First-principles data

Formula	System	Method	Remark	Result
Th diffusion in bulk Ir	-	RPBE	the same calculation in r2SCAN missed its lab check	activation energy including any defect formation 2.86 eV
C diffusion along the coincidence interface of Rh(111) with N-terminated WC-type TaN(0001)	matched at 16:13 surface cells, rotated by 13.9°, TaN strained by 1.5% and 1.5%	PBEsol	the same calculation in r2SCAN missed its lab check; an idealized interface	activation energy including any defect formation (along [-101]) 1.47 eV; activation energy including any defect formation (along [1-21]) 1.47 eV; activation energy in the easiest direction minus the bulk's -0.35 eV; activation energy in the easiest direction minus the bulk's, plus the segregation energy -0.53 eV
P diffusion along the Σ3(112)[1-10] symmetric tilt GB in fcc Rh	-	r²SCAN	this method missed its lab check	activation energy including any defect formation (along [1-10]) 1.18 eV; activation energy including any defect formation (along [11-1]) 2.55 eV; activation energy in the easiest direction minus the bulk's -0.89 eV; activation energy in the easiest direction minus the bulk's, plus the segregation energy -2.29 eV
P diffusion along the coincidence interface between Rh (111) and the O-terminated (0001) face of α-quartz SiO₂	13:4 supercell match, relative rotation 13.9°, with the strain (-1.5% and -1.5%) applied to SiO₂	r²SCAN	this method missed its lab check; an idealized interface; metastable, as the host can rebuild around the defect	activation energy including any defect formation (along [-101]) 1.81 eV; activation energy including any defect formation (along [1-21]) 1.81 eV; activation energy in the easiest direction minus the bulk's -0.27 eV; activation energy in the easiest direction minus the bulk's, plus the segregation energy -2.02 eV
Bi diffusing along the Σ11 (113)[1-10] STGB of fcc Cu	-	r²SCAN	this method missed its lab check	activation energy including any defect formation (along [1-10]) 1.26 eV; activation energy including any defect formation (along [33-2]) 1.47 eV; activation energy in the easiest direction minus the bulk's -0.20 eV; activation energy in the easiest direction minus the bulk's, plus the segregation energy -0.79 eV
F diffusion along the coincidence interface of Mo(110) with Si-terminated 3C-SiC(111)	6:5 supercell match, relative rotation 19.5°, with the strain (2.3% and 0.2%) applied to SiC	RPBE	the same calculation in r2SCAN missed its lab check; an idealized interface	activation energy including any defect formation (along [-111]) 1.33 eV; activation energy including any defect formation (along [1-12]) 1.61 eV; activation energy in the easiest direction minus the bulk's 0.62 eV; activation energy in the easiest direction minus the bulk's, plus the segregation energy -1.84 eV
Fe diffusion along the Σ7(321)[-111] STGB in fcc Al	-	r²SCAN	this method missed its lab check	activation energy including any defect formation (along [-111]) 1.58 eV; activation energy including any defect formation (along [1-45]) 1.58 eV
N diffusion along the (11-22)[1-100] symmetric tilt grain boundary in hcp Ru	-	RPBE	the same calculation in r2SCAN missed its lab check	activation energy including any defect formation (along [1-100]) 0.96 eV; activation energy including any defect formation (along [11-2-3]) 0.81 eV; activation energy in the easiest direction minus the bulk's -0.06 eV; activation energy in the easiest direction minus the bulk's, plus the segregation energy -0.69 eV
diffusion of zinc along the Σ5 (210)[001] symmetrical tilt grain boundary in body-centered cubic molybdenum	-	PBEsol	the same calculation in r2SCAN missed its lab check; may depend on the cell's width	activation energy including any defect formation (along [001]) 2.64 eV; activation energy including any defect formation (along [1-20]) 3.42 eV; activation energy in the easiest direction minus the bulk's -1.54 eV; activation energy in the easiest direction minus the bulk's, plus the segregation energy -2.10 eV
F diffusion along the coincidence interface between Ir (111) and the O-terminated (0001) face of α-quartz SiO₂	13:4 supercell match, relative rotation 13.9°, with the strain (-0.4% and -0.4%) applied to SiO₂	RPBE	the same calculation in r2SCAN missed its lab check; an idealized interface; metastable, as the host can rebuild around the defect; some host atoms leave their sites in the lowest form; the defect probably lies lower away from the interface	activation energy including any defect formation (along [-101]) 1.35 eV; activation energy including any defect formation (along [1-21]) 1.35 eV; activation energy in the easiest direction minus the bulk's -1.45 eV; activation energy in the easiest direction minus the bulk's, plus the segregation energy -5.41 eV
Cu diffusion along the coincidence interface of Ru(0001) with Si-terminated 3C-SiC(111)	4:3 supercell match, relative rotation 30°, with the strain (1.4% and 1.4%) applied to SiC	r²SCAN	this method missed its lab check; an idealized interface; metastable, as the host can rebuild around the defect	activation energy including any defect formation (along [2-1-10]) 3.44 eV; activation energy including any defect formation (along [01-10]) 3.44 eV; activation energy in the easiest direction minus the bulk's -1.30 eV; activation energy in the easiest direction minus the bulk's, plus the segregation energy -2.04 eV
O migration along a Σ3 [1-10](111) symmetric tilt boundary of bcc-W	-	RPBE	the same calculation in r2SCAN missed its lab check	activation energy including any defect formation (along [1-10]) 1.31 eV; activation energy including any defect formation (along [11-2]) 1.31 eV; activation energy in the easiest direction minus the bulk's 1.10 eV; activation energy in the easiest direction minus the bulk's, plus the segregation energy -2.25 eV
O diffusion along the coincidence interface of Ru(0001) with O-terminated α-quartz SiO2(0001)	13:4 supercell match, relative rotation 13.9°, with the strain (-0.9% and -0.9%) applied to SiO₂	RPBE	the same calculation in r2SCAN missed its lab check; an idealized interface; some host atoms leave their sites in the lowest form; may depend on the cell's width	activation energy including any defect formation (along [2-1-10]) 2.17 eV; activation energy including any defect formation (along [01-10]) 2.17 eV; activation energy in the easiest direction minus the bulk's 1.18 eV; activation energy in the easiest direction minus the bulk's, plus the segregation energy -2.12 eV
Pd diffusion along the coincidence interface of Cu(111) with β-Si3N4(0001)	matched at 9:1 surface cells, rotated by 0°, Si3N4 strained by -0.3% and -0.3%	r²SCAN	this method missed its lab check; an idealized interface	activation energy including any defect formation (along [-101]) 1.87 eV; activation energy including any defect formation (along [1-21]) 1.87 eV
N diffusion along the coincidence interface of Ru(0001) with N-terminated TiN(111)	matched at 16:13 surface cells, rotated by 13.9°, TiN strained by 0.3% and 0.3%	RPBE	the same calculation in r2SCAN missed its lab check; an idealized interface; some host atoms leave their sites in the lowest form	activation energy including any defect formation (along [2-1-10]) 1.58 eV; activation energy including any defect formation (along [01-10]) 1.58 eV; activation energy in the easiest direction minus the bulk's 0.71 eV; activation energy in the easiest direction minus the bulk's, plus the segregation energy -0.12 eV
Ti diffusion along the coincidence interface of Ir(111) with Ti-terminated TiN(111)	16:13 supercell match, relative rotation 13.9°, with the strain (0.8% and 0.8%) applied to TiN	r²SCAN	this method missed its lab check; an idealized interface; metastable, as the host can rebuild around the defect	activation energy including any defect formation (along [-101]) 3.86 eV; activation energy including any defect formation (along [1-21]) 3.86 eV; activation energy in the easiest direction minus the bulk's -0.57 eV; activation energy in the easiest direction minus the bulk's, plus the segregation energy -0.39 eV